DFT results

Calculations on SrCa$_{4}$Bi$_{2}$O$_{2}$ (Pmm2) with r²SCAN yield an average distance between Ca and its 2 nearest neighbours of 2.404 Å.

With BEEF-vdW, we obtain for Ca4CuAg3Co2O4S4 (C222) (remark: doubtful: the average over energy may be far from the value at the Fermi level itself, and can even change the other way) an electronic density of states near the Fermi level (within about 0.4 eV) of 0.412 states/eV per atom.